First-principles data

low-density amorphous structure of InGaZnO4 at 5.24 grams per cubic centimetre, O atom (of a hydroxyl; neighbours In at 2.22 Å (which has 5 O), In at 2.25 Å (6 O), In at 2.30 Å (5 O); H at 0.969 Å; 0.97 Å from the defect) at interstitial H (charge +1; as a hydroxyl; nearest metals In at 2.6 Å, In at 2.7 Å, In at 2.7 Å, Zn at 2.7 Å and Zn at 3.6 Å) | LAK ΔSCF on r2SCAN geometries (remark: a learned potential made the glass; without the cell's charged background, about 0.2 eV higher per unit of positive charge) | core-electron binding energy shift ΔCEBE of O 1s from the O mean in the defect-free film 1.96 eV
clean RuAl(110), O atom (bonded to 2 H, and to Ru of the surface) of intact adsorbed H2O, adsorption density 1.00 nm⁻² | RPBE ΔSCF on r2SCAN+rVV10 geometries (remark: not checked against measurements) | work-function-corrected O 1s binding energy shift vs. O with 2 bonded H neighbours in H2O vapour (Φ of the adsorbate-free surface added) -1.86 eV
alpha-Al2O3, C_Al–O_i, charge -1, atom: O with 1 C at 1.17 Å, part of the defect | PBEsol ΔSCF on r2SCAN geometries (remark: such values missed their lab check) | O 1s binding energy shift with respect to the pristine bulk -0.15 eV
SiO2 on Si(111), O atom (bonded to 2 Si at 1.60 to 1.65 Å with an angle of 151°; 3.9 Å from the defect's centre; 0.9 Å into the amorphous SiO2 from the interface) at a Si dangling bond (backed by three Si, a centre of the Pb family) (charge 0; spin moment 1 μB; 0.8 Å into the Si from the interface) in a stack | PBEsol ΔSCF on HSE06 geometries (remark: atoms' shifts narrowly missed their lab check; one small model of the interface; the mean of any spin-split line) | defect-induced shift in the O 1s binding energy of the same atom -0.02 eV
m-HfO2, Be_Hf center, charge -2, atom: O with 1 Be at 1.53 Å and 2 Hf at 2.05 to 2.11 Å, 1.5 Å from the defect | PBEsol ΔSCF on r2SCAN geometries (remark: such values missed their lab check) | O 1s core-level shift relative to the same site in the perfect crystal -0.26 eV | O 1s XPS chemical shift vs. the mean of all oxygen sites in the defect-free crystal -0.50 eV
(101) surface of α-cristobalite SiO2 with a single-silanol density of 4.9 nm⁻², O atom (in C6H20Hf2N3O3; bonded to H and Hf; accepting an H bond from O) of the adsorbed product of the step Hf-O-H* + Hf(NMe2)4 → Hf-O-Hf(NMe2)3* + HNMe2 (earlier: HfCl4 binds at O-H and loses Cl as HCl, then H2O replaces the grafted group's Cl with OH, releasing HCl (three times)), adsorption density 0.61 nm⁻² | HSE06 ΔSCF on r2SCAN+rVV10 geometries (remark: not checked against measurements; the product may have lower forms) | O 1s core-level shift with respect to O bound to 2 H atoms in gaseous H2O -1.98 eV
amorphous In-Ga mixed oxide with a molar In-to-Ga ratio of 1:1, O atom (neighbours Ga at 1.86 Å (which has 5 O), In at 2.10 Å (5 O), In at 2.17 Å (6 O), Ga at 2.31 Å (5 O)), pristine structure from quench run 2 | LAK ΔSCF on r2SCAN geometries (remark: not checked against measurements; a learned potential made the glass) | core-electron binding energy shift ΔCEBE of O 1s from the O mean in the defect-free film 0.02 eV
non-crystalline In–Ga–Zn oxide with [In]:[Ga]:[Zn] = 5:1:3, O atom (of those within 4 Å) whose 1s level changes most at an O vacancy holding one H (charge -1; with two electrons trapped on metals) | r2SCAN ΔSCF (remark: not checked against measurements; a learned potential made the glass; without the cell's charged background, about 0.2 eV higher per unit of positive charge; most sites may ionize in a larger cell; most sites are probably less stable than at charge +1) | O 1s ⟨ΔEb⟩ over 6 sites (zero at the mean O binding energy of the film without defects) -0.79 eV | minimum ΔEB(O 1s) over 6 sites, referenced to the mean for O in the defect-free film -1.43 eV | O 1s binding energy minus its mean over O atoms in the defect-free film, highest of 6 sites -0.11 eV
amorphous Ga-Zn mixed oxide with a molar Ga-to-Zn ratio of 5:1, O atom (of a hydroxyl; neighbours Ga at 1.86 Å (which has 4 O), Zn at 2.15 Å (4 O); H at 0.972 Å; 0.97 Å from the defect) at interstitial H (charge -1; as a hydroxyl; nearest metals Ga at 2.3 Å, Zn at 2.8 Å, Ga at 3.0 Å, Ga at 3.1 Å and Ga at 3.1 Å) | HSE06 ΔSCF on r2SCAN geometries (remark: a learned potential made the glass; metals trap two of the electrons, and in HSE06 such forms are almost never as stable as charge +1; without the cell's charged background, about 0.2 eV higher per unit of positive charge) | core-electron binding energy shift ΔCEBE of O 1s from the O mean in the defect-free film 0.62 eV
In2O3 (amorphous), O atom (of those within 4 Å) whose 1s level changes most at an O vacancy holding two H (charge 0) | r2SCAN ΔSCF (remark: not checked against measurements; a learned potential made the glass; some sites aren't minima in HSE06; some sites include a lasting rearrangement of the glass) | O 1s ⟨ΔEb⟩ over 4 sites (zero at the mean O binding energy of the film without defects) -0.06 eV | minimum ΔEB(O 1s) over 4 sites, referenced to the mean for O in the defect-free film -0.33 eV | O 1s binding energy minus its mean over O atoms in the defect-free film, highest of 4 sites 0.25 eV | 1σ spread of the O 1s core-level binding-energy shift over 4 sites 0.25 eV
a-Al2O3 on monolayer MoS2, O atom (bonded to 2 Al at 1.71 to 1.87 Å with an angle of 90°; 0.0 Å from the defect's centre; 1.3 Å into the amorphous Al2O3 from the interface) at an O dangling bond (backed by one Al) (charge -1; 1.3 Å into the amorphous Al2O3 from the interface) in a stack | HSE06 ΔSCF on HSE06+D3(BJ) geometries (remark: atoms' shifts narrowly missed their lab check; one small model of the interface) | defect-induced shift in the O 1s binding energy of the same atom -3.29 eV
non-crystalline In–Ga–Zn oxide with [In]:[Ga]:[Zn] = 4:2:3, O atom (neighbours Ga at 1.93 Å (which has 5 O), Zn at 2.01 Å (4 O), In at 2.17 Å (6 O), In at 2.28 Å (5 O); 2.52 Å from the defect) at an O vacancy holding two H (charge 0; as two H on metals; the missing O was bonded to 3 In and 1 Zn; nearest metals Zn at 2.1 Å, In at 2.2 Å, In at 2.3 Å, In at 2.5 Å and Zn at 3.1 Å) | HSE06 ΔSCF on r2SCAN geometries (remark: not checked against measurements; a learned potential made the glass) | core-electron binding energy shift ΔCEBE of O 1s from the O mean in the defect-free film -0.23 eV
HfO2 on Si(110) with an interfacial SiO2 layer, O atom (bonded to 2 Si at 1.61 to 1.62 Å with an angle of 138°; 0.4 Å into the amorphous HfO2 from the SiO2/HfO2 interface nearest the channel's lower face) in a stack | r2SCAN ΔSCF on HSE06 geometries (remark: atoms' shifts narrowly missed their lab check; one small model of the interface; includes this model's interface dipole) | O 1s photoelectron peak shift in binding energy, zeroed at the mean line within the amorphous SiO2 film on the channel's upper side -0.06 eV
amorphous Ga-Zn mixed oxide with a molar Ga-to-Zn ratio of 1:1, random atom, in the absence of defects | HSE06 ΔSCF on r2SCAN geometries (remark: not checked against measurements; a learned potential made the glass) | O 1s binding energy minus its mean over O atoms in the defect-free film, highest of 16 sites 0.24 eV | 1σ spread of the O 1s core-level binding-energy shift over 16 sites 0.24 eV | ΔEB(O 1s) averaged over the 7 sites with a first coordination shell of 2 Ga and 1 Zn, measured from the mean O value in the film without defects -0.09 eV | ΔEB(O 1s) averaged over the 3 sites with a first coordination shell of 1 Ga and 2 Zn, measured from the mean O value in the film without defects -0.31 eV | ΔEB(O 1s) averaged over the 3 sites with a first coordination shell of 1 Ga and 3 Zn, measured from the mean O value in the film without defects -0.08 eV | Zn 2p ⟨ΔEb⟩ over 4 sites (zero at the mean Zn binding energy of the film without defects) -0.17 eV
amorphous HfO2/amorphous SiO2 heterostructure, O atom (bonded to 2 Si at 1.71 to 1.77 Å and 1 Hf at 2.13 Å; 1.5 Å from the defect's centre; 0.7 Å into the amorphous SiO2 from the interface) at an O vacancy (charge +2; 0.3 Å into the amorphous HfO2 from the interface) in a stack | PBEsol ΔSCF on HSE06 geometries (remark: atoms' shifts narrowly missed their lab check; one small model of the interface; includes a wider rearrangement of the stack; atoms move off their sites) | defect-induced shift in the O 1s binding energy of the same atom 3.27 eV | initial-state term of ΔEB(O 1s) relative to the same atom in the defect-free model 3.04 eV | O 1s chemical shift due to final-state effects, relative to the same atom in the defect-free system 0.23 eV
amorphous In-Ga-Zn oxide (In:Ga:Zn = 3:1:2), O atom (of a hydroxyl; neighbours Zn at 2.07 Å (which has 4 O), In at 2.12 Å (5 O); H at 0.981 Å; 0.98 Å from the defect) at interstitial H (charge +1; as a hydroxyl; nearest metals Zn at 2.4 Å, In at 2.7 Å, In at 2.7 Å, In at 2.7 Å and Ga at 3.4 Å) | HSE06 ΔSCF on r2SCAN geometries (remark: a learned potential made the glass; without the cell's charged background, about 0.2 eV higher per unit of positive charge) | core-electron binding energy shift ΔCEBE of O 1s from the O mean in the defect-free film 1.28 eV